First-principles data

formula & symmetry & theory & result & experiment \\
\hline
CaCuF4 & I4/mcm & r2SCAN+U+rVV10 & volumetric mass density 4.05 g/cc; decomposition energy (negative if stable) -13 meV per atom & - \\
YWO4 & Cmmm & r2SCAN+U & volumetric mass density 7.13 g/cc; decomposition energy (negative if stable) 74 meV per atom & - \\
LuMgCuAs2 & P3m1 & DFT (r2SCAN) & volumetric mass density 6.89 g/cc; decomposition energy (negative if stable) 28 meV per atom; cohesive energy 4.05 eV atom⁻¹ & - \\
La2Ni4GeP3 & P4mm & DFT (r2SCAN) & volumetric mass density 7.08 g/cc; decomposition energy (negative if stable) 34 meV per atom; cohesive energy 5.03 eV atom⁻¹; density of states at the Fermi level 0.46 per eV per atom & - \\
Ca2P2S6 & C2/m & DFT (r2SCAN) & volumetric mass density 2.19 g/cc; decomposition energy (negative if stable) 61 meV per atom; cohesive energy 4.04 eV atom⁻¹ & - \\
Cs2PbO2 & P-1 & DFT (r2SCAN) & volumetric mass density 5.81 g/cc; decomposition energy (negative if stable) -16 meV per atom; cohesive energy 3.35 eV atom⁻¹ & - \\
Y3Zn2Al3 & Cmcm & DFT (r2SCAN) & volumetric mass density 4.61 g/cc; decomposition energy (negative if stable) 6 meV per atom; cohesive energy 3.77 eV atom⁻¹; density of states at the Fermi level 0.46 per eV per atom & - \\
LaPd3Te4 & Pm-3n & DFT (r2SCAN) & volumetric mass density 7.43 g/cc; decomposition energy (negative if stable) 98 meV per atom; cohesive energy 3.92 eV atom⁻¹; density of states at the Fermi level 0.37 per eV per atom & - \\
KSCN & Pbcm & r2SCAN+rVV10 & volumetric mass density 2.00 g/cc; decomposition energy (negative if stable) 30 meV per atom; cohesive energy 4.67 eV atom⁻¹ & density = 1.886 g/cm³ (orthorhombic, 287 K) \\
La3InO6 & R-3 & DFT (r2SCAN) & volumetric mass density 6.17 g/cc; decomposition energy (negative if stable) 31 meV per atom; cohesive energy 6.32 eV atom⁻¹ & - \\
CaCu3O4 & Pm-3n & r2SCAN+U & volumetric mass density 5.71 g/cc; decomposition energy (negative if stable) -10 meV per atom & - \\
Co7PdSi16 & Fm-3m & DFT (r2SCAN) & volumetric mass density 5.21 g/cc; decomposition energy (negative if stable) 13 meV per atom; cohesive energy 5.04 eV atom⁻¹; density of states at the Fermi level 0.30 per eV per atom & - \\
CaTm2Te4 & P2/m & r2SCANh & volumetric mass density 6.22 g/cc & CaTm2Te4 (rhombohedral): density = 6.27 g/cm³ \\
Zr4N5 & I4/m & DFT (r2SCAN) & volumetric mass density 6.15 g/cc; decomposition energy (negative if stable) 56 meV per atom; cohesive energy 6.98 eV atom⁻¹; density of states at the Fermi level 0.19 per eV per atom & - \\
BaGaAlTe4 & P4/nbm & r2SCAN+rVV10 & volumetric mass density 5.03 g/cc; decomposition energy (negative if stable) 3 meV per atom; cohesive energy 3.69 eV atom⁻¹ & - \\
SrPdSi & P213 & DFT (r2SCAN) & volumetric mass density 5.31 g/cc; decomposition energy (negative if stable) -59 meV per atom; cohesive energy 4.33 eV atom⁻¹; density of states at the Fermi level 0.20 per eV per atom & - \\
Be2Ge2As3P & C2 & r2SCAN+rVV10 & volumetric mass density 4.58 g/cc; decomposition energy (negative if stable) 3 meV per atom; cohesive energy 3.84 eV atom⁻¹ & - \\
MgMnTi2O6 & R3 & DFT (r2SCAN) & volumetric mass density 4.30 g/cc; decomposition energy (negative if stable) 3 meV per atom; cohesive energy 6.16 eV atom⁻¹ & - \\
Bi24V2O41 & P222 & hybrid DFT (HSE06) & volumetric mass density 8.72 g/cc; decomposition energy (negative if stable) -4 meV per atom & - \\
Ba7Sr8PrO16 & R-3m & r2SCAN0 & volumetric mass density 5.75 g/cc; decomposition energy (negative if stable) 49 meV per atom & - \\
LiZnBO3 & Cc & DFT (r2SCAN) & volumetric mass density 3.70 g/cc; decomposition energy (negative if stable) 11 meV per atom; cohesive energy 5.18 eV atom⁻¹ & - \\
Y4GaSe3 & Pm-3m & r2SCAN+rVV10 & volumetric mass density 5.71 g/cc; decomposition energy (negative if stable) 4 meV per atom; cohesive energy 5.35 eV atom⁻¹; density of states at the Fermi level 0.27 per eV per atom & - \\
YIn3S6 & P21/m & r2SCAN+rVV10 & volumetric mass density 4.84 g/cc; decomposition energy (negative if stable) 19 meV per atom; cohesive energy 4.24 eV atom⁻¹ & YIn3S6 (orthorhombic, Pbam): density = 4.38 g/cm³ (directly measured density) \\
Mg3ZrCu8 & P3m1 & DFT (r2SCAN) & volumetric mass density 6.57 g/cc; decomposition energy (negative if stable) 3 meV per atom; cohesive energy 3.64 eV atom⁻¹; density of states at the Fermi level 0.56 per eV per atom & - \\
TlGaS & P31m & r2SCAN+rVV10 & volumetric mass density 7.19 g/cc; decomposition energy (negative if stable) 156 meV per atom; cohesive energy 3.18 eV atom⁻¹; density of states at the Fermi level 0.07 per eV per atom & - \\
SrAg11 & I41/amd & DFT (r2SCAN) & volumetric mass density 8.92 g/cc; decomposition energy (negative if stable) 20 meV per atom; cohesive energy 2.85 eV atom⁻¹; density of states at the Fermi level 0.28 per eV per atom & - \\
Ag2CdSnSeS3 & Pc & DFT (r2SCAN) & volumetric mass density 5.08 g/cc; decomposition energy (negative if stable) 4 meV per atom; cohesive energy 3.13 eV atom⁻¹ & - \\
Ru2Ir & Cmcm & DFT (r2SCAN) & volumetric mass density 15.91 g/cc; decomposition energy (negative if stable) -1 meV per atom; cohesive energy 6.63 eV atom⁻¹; density of states at the Fermi level 0.78 per eV per atom & - \\
YMnO3 & P63cm & DFT (r2SCAN) & volumetric mass density 5.16 g/cc; decomposition energy (negative if stable) -28 meV per atom; cohesive energy 6.21 eV atom⁻¹ & density = 5.14 g/cm³ (hexagonal, single crystal) \\
ThCr2Si2-type BaCu2S2 & - & r2SCAN+rVV10 & volumetric mass density 5.81 g/cc; decomposition energy (negative if stable) 8 meV per atom; cohesive energy 4.46 eV atom⁻¹ & - \\
Zr2Nb2C3 & R-3m & DFT (r2SCAN) & volumetric mass density 7.08 g/cc; decomposition energy (negative if stable) 20 meV per atom; cohesive energy 7.53 eV atom⁻¹; density of states at the Fermi level 0.24 per eV per atom & - \\
BaNi5B2 & Immm & DFT (r2SCAN) & volumetric mass density 7.58 g/cc; cohesive energy 4.83 eV atom⁻¹; density of states at the Fermi level 0.357 per eV per atom & - \\